Ba₂TiTaO₆ in P4/mmm, #123 was studied in DFT-r2SCAN, where its volume equals 13.3 Å³ per atom.
The (100) face of In₄AlP₂As₃ in C2, #5 (18.7 Å thick film) was studied in DFT-PBE, where its electron affinity equals 3.30 eV.
Within DFT-PBE, the point defect Sb_Sn in a sheet of TiSn₂S₆ (1 of 6 replaced) is found to have a lattice constant a of 3.606 Å, a lattice constant b of 19.03 Å, a height between the outermost atoms of 3.005 Å, a mean distance from the doped site to its 6 nearest neighbours of 2.584 Å and a change in area per atom of 0.269 %.
Within DFT-PBEsol, the (11-20) face of SnSi₂Ge₃ in P3m1, #156 (6.1 Å thick hydrogen-passivated film) is found to have an electron affinity of 3.28 eV.
PbSi₃C₄ in P3m1, #156 was studied in PET-OMat-S (machine-learned potential), where its shear modulus (Hill average) equals 122.7 GPa, its Young's modulus (Hill average) equals 294.4 GPa, its elastic constant C11 equals 338.4 GPa, its elastic constant C12 equals 78.24 GPa, its elastic constant C13 equals 59.02 GPa and its elastic constant C33 equals 404.8 GPa.
In₂SeS in P4/mmm, #123 was studied in DFT-r2SCAN, where its volume equals 23.9 Å³ per atom.
TiVO₄ in Cm, #8 was studied in DFT (LDA), where its magnetic moment equals 0.17 μB per atom.
SrPbNb₂O₆ in Fm-3m, #225 was studied in DFT-r2SCAN, where its bulk modulus equals 193 GPa.
Within DFT-PBEsol, the point defect Baᵢ⁰ in cubic BaZrO₃ in Pm-3m, #221 (40-atom supercell) (remark: doubtful) is found to have a net spin moment of the cell of 0.222 μB and a largest spin moment on one atom of 0.017 μB.
rhombohedral BiFeO₃ in R3c, #161 was studied in RPBE, where its calculated widest gap near the Fermi level equals 1.135 eV and its calculated gap between filled and empty levels equals 1.135 eV.
Within DFT-PBEsol, the (11-20) face of MgCdS₂ in P3m1, #156 (12.2 Å thick film) is found to have a surface energy of 0.49 J/m².
The (111) surface of diamond cubic Si in Fd-3m (18.8 Å film, hydrogen-capped) was studied in WC, where its electron affinity equals 3.95 eV.
A sheet of NbSnS4 in P2/m (2 layers) was studied in PBE+D3(BJ), where its work function equals 5.72 eV.
Within DFT-PBE, a sheet of Sn2PtS4Se2 is found to have an electron affinity of 4.80 eV.
The point defect Al_Si (site 2 of 3) in 6H-SiC in P6₃mc, #186 (1 of 24 replaced) was studied in DFT-PBE, where its calculated widest gap near the Fermi level equals 1.852 eV and its calculated gap between filled and empty levels equals 0.000 eV. In the lab, undoped SiC (α (mainly 6H), P63mc) shows a band gap of 2.86 eV (298 K).
The (110) face of MnP-type NiSi (8.4 Å thick film) was studied in r2SCAN+rVV10, where its surface energy equals 2.35 J/m².